First-principles data

r²SCAN gives Ir4Mo5Pt2W [No. 25] an electronic density of states near the Fermi level (within about 0.4 eV) of 0.615 states/eV per atom.
GGA-PBEsol gives a neutral Ni vacancy (site 2 of 4) in IrNi2CuAl4 [Pmm2] (32-atom cell) an electronic density of states near the Fermi level (within about 0.4 eV) of 0.322 states/eV per atom.
GGA-PBEsol gives Cd substituting for Ga in Zr6CuGa2 [P31m] (1 in 12) an electronic density of states near the Fermi level (within about 0.4 eV) of 1.116 states/eV per atom.
SCAN+rVV10 predicts that Nb6S3Se2Si3Te [No. 157] has an electronic density of states near the Fermi level (within about 0.4 eV) of 0.388 states/eV per atom.
GGA-PBEsol predicts that BaNPt [No. 131] has an electronic density of states near the Fermi level (within about 0.4 eV) of 0.290 states/eV per atom.
r2SCAN+SOC predicts that NbTa11 [No. 65] has an electronic density of states near the Fermi level (within about 0.4 eV) of 1.297 states/eV per atom.
HSE12 gives NiPtScSn [No. 216] an electronic density of states near the Fermi level (within about 0.4 eV) of 0.353 states/eV per atom.
r2SCAN+SOC predicts that N_i^{0} in Ba7Bi3O2 [No. 139] (24-atom cell) has an electronic density of states near the Fermi level (within about 0.4 eV) of 0.330 states/eV per atom.
r2SCAN+D3(BJ)-ATM gives Zr_Hf^{0} in Hf2S8TaZr [No. 12] (36-atom cell) an electronic density of states near the Fermi level (within about 0.4 eV) of 0.305 states/eV per atom.
LDA gives Mn4TiW [No. 216] an electronic density of states near the Fermi level (within about 0.4 eV) of 1.463 states/eV per atom.
HSEsol predicts that Sn_Si in HfSiW [No. 62] (1 in 8) has an electronic density of states near the Fermi level (within about 0.4 eV) of 0.310 states/eV per atom.
r²SCAN gives V_Mg^{0} in Ga12Mg [No. 204] (52-atom cell) an electronic density of states near the Fermi level (within about 0.4 eV) of 0.335 states/eV per atom.
optB88-vdW gives As substituting for Ge (site 5 of 6) in Ge6C [C2/m] (1 in 24) an electronic density of states near the Fermi level (within about 0.4 eV) of 0.110 states/eV per atom.
HSE gives Si_Nb in L12 NbRu3 (25% Si) an electronic density of states near the Fermi level (within about 0.4 eV) of 0.791 states/eV per atom.
HISS predicts that La16Mg9Y2 [No. 12] (close pair) has an electronic density of states near the Fermi level (within about 0.4 eV) of 0.935 states/eV per atom.
HISS predicts that Ta2IrAl3 [P63/mmc] has an electronic density of states near the Fermi level (within about 0.4 eV) of 0.414 states/eV per atom.
HISS+SOC predicts that GeSe4Sn2 [No. 12] has an electronic density of states near the Fermi level (within about 0.4 eV) of 0.293 states/eV per atom.
SOGGA gives AlGePt4Sc2 [No. 38] an electronic density of states near the Fermi level (within about 0.4 eV) of 0.304 states/eV per atom.
N12 gives CoNi2Pd [No. 187] an electronic density of states near the Fermi level (within about 0.4 eV) of 1.334 states/eV per atom, a spin polarization near the Fermi level of -67.15 % and a maximum atom-resolved spin moment of 1.725 μ_B.
GGA-PBEsol predicts that Pb_In (4-fold site) in In2Pt2Sr [No. 2] (1 in 12) has an electronic density of states near the Fermi level (within about 0.4 eV) of 0.468 states/eV per atom.
r2SCAN+rVV10 predicts that V_Au^{0} (next to 4 Au, 6 Mn and 2 Pd) in Au3Mn2Pd [No. 65] (36-atom cell) has an electronic density of states near the Fermi level (within about 0.4 eV) of 0.378 states/eV per atom, a total magnetization of the cell of 0.000 μ_B and a maximum atom-resolved spin moment of 4.395 μ_B.
LDA gives Al_Si (site 1 of 6) in C4Ge3Si6Sn [No. 1] (1 in 18) an electronic density of states near the Fermi level (within about 0.4 eV) of 0.116 states/eV per atom.
r2SCAN+SOC predicts that C_B (6-fold site) in B8Ru6Ta7 [No. 175] (1 in 16) has an electronic density of states near the Fermi level (within about 0.4 eV) of 0.389 states/eV per atom.
GGA-PBEsol predicts that Cd substituting for Al in TiMnFeAl [F-43m] (1 in 8) has an electronic density of states near the Fermi level (within about 0.4 eV) of 0.837 states/eV per atom, a spin polarization near the Fermi level of -72.29 %, a total magnetization of the cell of 16.64 μ_B and a maximum atom-resolved spin moment of 1.834 μ_B.